DFT results

r²SCAN+rVV10 run on Sn2SiO6 (space group P42/mnm) finished: formation energy = -2.2 eV per atom